Computed values

Cu self-diffusion along the Σ27 (115)[1-10] symmetric tilt grain boundary in fcc Cu / RPBE (remark: the same calculation in r2SCAN missed its lab check) / activation energy for diffusion along [1-10] (including any defect formation energy): 1.05 eV / activation energy for diffusion along [55-2] (including any defect formation energy): 1.31 eV
O diffusion along the (10-12)[1-210] symmetric tilt grain boundary in hcp Ru / GGA-PBEsol (remark: the same calculation in r2SCAN missed its lab check) / activation energy for diffusion along [1-210] (including any defect formation energy): 0.83 eV / activation energy for diffusion along [10-1-1] (including any defect formation energy): 2.40 eV / activation energy in the easiest direction minus the bulk value: -0.21 eV / lowest grain-boundary diffusion activation energy relative to bulk, including the segregation energy: -1.53 eV
Mo self-diffusion along the Σ19 (116)[1-10] symmetric tilt grain boundary in bcc Mo / RPBE (remark: the same calculation in r2SCAN missed its lab check) / activation energy for diffusion along [1-10] (including any defect formation energy): 1.09 eV
C diffusion along the Σ5 (001) twist grain boundary in fcc Rh / RPBE (remark: the same calculation in r2SCAN missed its lab check) / activation energy for diffusion along [310] (including any defect formation energy): 1.12 eV